Simulation summary

| crystal | symmetry | system | method | lowest zone-center optical phonon frequency (negative if imaginary) [cm-1] |
|---|---|---|---|---|
| SnHgCuAgTe4 | I-4 | under 2 GPa | PET-OMAD-S (machine-learned potential) | 18.18 |
| Mn3CaO6 | R3 | - | DFT-r2SCAN | 184.8 |
| SrAsH | P21/m | -1.6% biaxial strain in the (010) plane | DFT-HSE06 | 63.86 |
| In2Se2BrI | Cm | - | r2SCAN+D3(BJ) | 24.47 |